Formula  Space group  Method  Atomic volume [Å³/atom]
Cl5O3PSe  P1, No. 1  r2SCAN+rVV10  22
Br5LaLi4  R3m, No. 160  HSEsol  21